K$_{2}$O$_{3}$Sn$_{2}$ (100) surface [I2$_{1}$3, cubic], O termination above Sn$_{4}$O$_{2}$, from the bulk band edges; DFT-HSE06 (remark: The ionisation energy lies outside the usual range, so it may be wrong); electron affinity: 1.6 eV
O$_{4}$SrY$_{2}$ (100) surface [Cmcm, orthorhombic], O4SrY2 termination above O4SrY2, from the bulk band edges; DFT-HSE06; electron affinity: 1.5 eV
Mg2ScTaO6 [R3], (11-20) surface, ending in O over 2 O, from the bulk band edges; DFT-r2SCAN; electron affinity: 2.4 eV
HgCdTe2 [R3m], (01-18) surface, ending in HgTe (out of HgCdTe2) over HgCdTe2, from the bulk band edges; r²SCAN+rVV10; electron affinity: 5.2 eV
Cu$_{2}$O (112) surface [I4$_{1}$/amd, tetragonal], Cu termination above O, from the bulk band edges; DFT-HSE06; electron affinity: 5.0 eV [lab value: Cu2O (Pn-3m): electron affinity 3.1 eV (approximate value)]
Ba3Nb6Si4O26 [P-62m], (0001) surface, ending in 6 O over 3 Nb, from the bulk band edges; DFT-r2SCAN; electron affinity: 5.5 eV
huebnerite MnO$_{4}$W (010) surface, 2 O termination above Mn, from the bulk band edges; DFT-HSE06; electron affinity: 3.2 eV
RbH2PO3 [P21/c], (100) surface, ending in H over P, O, RbO and O, from the bulk band edges; DFT-HSE06; electron affinity: -0.3 eV
β-Cu$_{2}$O$_{7}$P$_{2}$ (001) surface [C2/m, monoclinic], half a plane of Cu termination above 2 O, from the bulk band edges; DFT-r2SCAN; electron affinity: 5.5 eV
CaO$_{2}$Zn (101) surface [Pnma, orthorhombic], Zn termination above O, from the bulk band edges; DFT-HSE06; electron affinity: 1.4 eV
AlFO$_{4}$Sr$_{3}$ (101) surface [I4/mcm, tetragonal], half a plane of O$_{2}$F termination above Sr, O, SrAl, O, Sr, O$_{2}$F and Sr, from the bulk band edges; DFT-HSE06; electron affinity: 0.1 eV
Cu$_{3}$K$_{2}$O$_{12}$Se$_{4}$ (001) surface [P$\bar{1}$, triclinic], Se termination above 2 O, from the bulk band edges; DFT-HSE06; electron affinity: 3.9 eV
Cu$_{6}$La$_{4}$MnS$_{10}$ (01$\bar{1}$) surface [P$\bar{1}$, triclinic], Cu termination above S, from the bulk band edges; DFT-r2SCAN; electron affinity: 3.0 eV
CuO$_{3}$Y (100) surface [Pbcm, orthorhombic], YO$_{2}$ termination above O, from the bulk band edges; DFT-HSE06; electron affinity: 4.0 eV
Cu$_{2}$HgSSe$_{3}$Si (11$\bar{1}$) surface [Cm, monoclinic], half a plane of Hg termination above S, from the bulk band edges; DFT-HSE06; electron affinity: 4.3 eV
usovite (Al$_{2}$Ba$_{2}$CaF$_{14}$Mg), (001) surface, F termination above F and BaAlF, from the bulk band edges; DFT-HSE06; electron affinity: 0.4 eV
GeMg$_{2}$P$_{4}$Sn (001) surface [I$\bar{4}$, tetragonal], half a plane of P termination above MgSn, from the bulk band edges; DFT-r2SCAN; electron affinity: 3.8 eV
orthorhombic BaO$_{3}$Pu (100) surface, 2 O termination above BaO, from the bulk band edges; DFT-r2SCAN; electron affinity: 3.0 eV
MnO$_{3}$Se (011) surface [P2$_{1}$/c, monoclinic], O termination above Mn and SeO$_{2}$, from the bulk band edges; r²SCAN+U; electron affinity: 2.0 eV
CuGe$_{4}$O$_{12}$Tb$_{2}$ (010) surface [P$\bar{1}$, triclinic], O termination above Ge, O and O, from the bulk band edges; DFT-HSE06 (remark: 4f levels left out); electron affinity: 4.4 eV
MnSn$_{4}$Te$_{5}$ (100) surface [I4, tetragonal], SnTe termination above MnTe, from the bulk band edges; DFT-HSE06; electron affinity: 3.9 eV
In2TeS4 [I4/m], (100) surface, ending in 2 S over In2Te, from the bulk band edges; r²SCAN+rVV10; electron affinity: 4.6 eV
Mg$_{2}$O$_{7}$V$_{2}$ (011) surface [C2/c, monoclinic], 2 O termination above O, from the bulk band edges; DFT-r2SCAN; electron affinity: 5.0 eV
La3Au3Bi4 [I-43d], (211) surface, ending in Bi over La, from the bulk band edges; DFT-HSE06; electron affinity: 3.4 eV